{"formula": "intermetallic NbTa2Mo", "sg": "#225", "xc": "DFT-PBEsol", "volume [Å³/atom]": 17}